Computed values

c-BN (110) with a Cs2TeCl6 (110) overlayer; r2SCAN+rVV10 with HSE06 band edges; valence-band edge of the film above that of the substrate: 0.473 eV; conduction-band edge of the film above that of the substrate: -2.13 eV